formula & symmetry & case & functional & remark & result & measured \\
\hline
Cd2ZnTe3 & I-4m2 & uniaxial strain ∥ [001]: -3% & DFT-LDA & without LO-TO splitting & highest phonon wavenumber at q = 0 (without LO–TO splitting) 187 cm-1 & - \\
Ge2BiSb3Te8 & R3m & - & PET-MAD-S 1.6 (machine-learned potential) & - & c44 19.42 GPa & - \\
Pb2MgSSe2 & Immm & +3% (010) biaxial strain & DFT (PBE) & - & cell volume per atom 28 Å^3/atom & - \\
Sn3CuO4 & P4mm & -2.4% (100) biaxial strain & PBE+D3(BJ) & - & cell volume per atom 16 Å^3/atom & - \\
rutile (titanium(IV) oxide) & - & - & DFT (PBEsol) & doubtful & effective mass of electrons 0.83 m_e & TiO2 (anatase, I41/amd): electron mass = 1 m_e (single crystal) \\
L12 NbCo3 & Pm-3m & -3% (001) biaxial strain & DFT (PBE) & - & cell volume per atom 12 Å^3/atom & - \\
ZrTi2N3 & I4/mmm & +2% biaxial strain in the (001) plane, other dimensions held & DFT (PBE) & - & electronic density of states near the Fermi level (within about 0.2 eV) 0.415 states/eV per atom; ΔE vs. the undeformed cell 16.50 meV atom⁻¹; average of the two in-plane principal stresses (tension taken as positive) 11.73 GPa & - \\
Sn3CdO4 & C2/m & +2.4% biaxial strain in the (001) plane & rev-vdW-DF2 & - & calculated minimum direct band gap 1.119 eV & - \\
Ru5CuAl6 & Cmmm & uniaxial strain ∥ [001]: -2.4% & DFT (PBEsol) & - & electronic density of states near the Fermi level (within about 0.4 eV) 0.496 states/eV per atom; ΔE vs. the undeformed cell 5.942 meV atom⁻¹; stress along the uniaxial loading direction (positive for tension) -6.220 GPa & - \\
ordered MgS0.5Se0.5 & R3m & - & DFT (PBE) & - & energy relative to the P-4m2 ordering 2.240 meV atom⁻¹ & - \\
Au2ZnSiS4 & I-42m & at a pressure of 2 GPa & r2SCAN meta-GGA & - & cell volume per atom 20 Å^3/atom & - \\
GePb2C3 & P3m1 & - & r2SCAN+rVV10 & - & electronic density of states near the Fermi level (within about 0.2 eV) 0.276 states/eV per atom & - \\
cubic lead(II) zirconate & - & - & HSE06 hybrid DFT & - & calculated minimum direct band gap 3.465 eV & - \\
NbSeF2 & P4/mmm & in the NbSF2 lattice & DFT (PBEsol) & - & mean nearest-neighbour distance 2.104 Å; mean distance between the selenium site and the 2 closest atoms 2.339 Å & - \\
Ta2GaC MAX phase & P63/mmc & uniaxial strain ∥ [0001]: +1% & DFT (PBEsol) & - & electronic density of states near the Fermi level (within about 0.2 eV) 0.386 states/eV per atom & - \\
ordered Hf0.5Ti0.5O2 & Pmmm & uniaxial ε_[010] = +1.5%, ε⊥ = 0 & rSCAN & - & calculated electronic band gap 2.2 eV & Hf0.5Ti0.5O2 (orthorhombic, Pbcn): optical gap = 3.42 eV (film, as deposited, indirect allowed transition, XPS Hf:Ti 0.48:0.52, optical absorption) \\